compound & space group & method & volume per atom [Å3/atom] \\
\hline
YTaVB₆ & P6mm & DFT (PBE) & 9.5 \\